Calculated properties

| Formula | System | Functional | Remark | Result |
|---|---|---|---|---|
| non-crystalline HfO₂ layer over a non-crystalline InGaZn₄O₇ underlayer | In atom (bonded to 5 O at 2.07 to 2.29 Å; 4.8 Å into the amorphous InGaZn4O7 from the interface) in a stack | HSE06 ΔSCF | atoms' shifts narrowly missed their lab check; one small model of the interface | indium 3d binding energy minus its average over the interior of the amorphous InGaZn₄O₇ layer 0.21 eV |
| bixbyite indium sesquioxide | vacancy on the oxygen sublattice, charge 0, atom: In with 5 O at 2.12 to 2.24 Å, 2.1 Å from the defect | HSE06 ΔSCF on r2SCAN geometries | such values missed their lab check, which had only other elements; this charge is never the stable one in HSE06; less sure, as charge may have moved towards the hole | In 3d BE shift referenced to the same crystallographic site in the pristine host -0.42 eV; In 3d BE shift referenced to the mean over In sites in the pristine host -0.41 eV |